Calculated properties

Ge-centred dangling bond with Si₂Ge back-bonds near the SiO2/Si0.25Ge0.75(001) interface with Si0.25Ge0.75 at its own relaxed lattice constant, 1.4 Å into the Si0.25Ge0.75 from interface 1, total charge 0, reaction: Ge-H → bare Ge + H in a nearby bond by HISS (remark: one path at one site in one model; the same calculation in HSE06 missed its lab check) → energy of reaction (final minus initial state) 1.73 eV
regular aluminum–oxygen bond near the interface of Al2O3 on silicon(001), 1.8 Å into the amorphous Al2O3 from interface 1, the upper (001) face of Si against Al2O3, total charge 0, reaction: Al-O + H2O → Al-OH + H-O by r2SCAN+rVV10 (remark: one path at one site in one model; an end point may not be fully relaxed; the path dips below its start; not checked against measurements) → energy of reaction (final minus initial state) -0.39 eV
V_O near the m-HfO2(001)/a-SiO2 interface, 2.2 Å into the amorphous SiO2 from interface 1, total charge 0, reaction: among the atoms of Si-Si + HCl, a step that breaks Si-Si and Cl-H and forms Hf-Cl, Hf-O, Si-Cl, Si-O and Si-H by r2SCAN+rVV10 (remark: one path at one site in one model; not checked against measurements) → energy of reaction (final minus initial state) -2.22 eV
near-interface Ga dangling bond backed by three N, SiO2 on the polar faces of GaN, 0.7 Å into the GaN from interface 1, the Ga face, (0001), of GaN against SiO2, total charge 0, reaction: among the atoms of Ga-H + H2O, a step that breaks Ga-H and O-H and forms Ga-O, Ga-H and H-H by RPBE (remark: one path at one site in one model; not checked against measurements) → energy of reaction (final minus initial state) 0.91 eV
V_O defect in the vicinity of the polar-face 4H-SiC/nitrided SiO2 interface, 5.6 Å into the amorphous SiO2 from interface 1, the Si face, (0001), of 4H-SiC against nitrided SiO2, total charge 0, reaction: Si-Si + HF → Si-F + H-Si by r2SCAN+rVV10 (remark: one path at one site in one model; may include a change elsewhere in the stack; not checked against measurements) → energy of reaction (final minus initial state) -2.64 eV